Computed values

[MACE-MPA-0 (machine-learned potential)] Ti4Ta4CN7 (space group Amm2) (remark: without LO-TO splitting): highest-frequency Γ mode without LO–TO splitting = 633 1/cm
[PBEsol] Sn2SSe, sheet, lattice fixed to that of Ge2SSe: average nearest-neighbor distance = 2.652 Å, thickness excluding van der Waals radii = 3.306 Å, mean radius of the first coordination shell around the tin site = 2.775 Å
[PET-OMat-S (machine-learned potential)] cesium tribromocuprate(II) (space group P63/mmc): wavenumber of the lowest-lying optical phonon at the Brillouin zone centre (negative if imaginary) = -64.64 1/cm
[revPBE+D3] SnGeSi4O12 (space group C2), under biaxial strain of +1% in the (001) plane: hole effective mass (harmonic mean over directions) = 3.175 m₀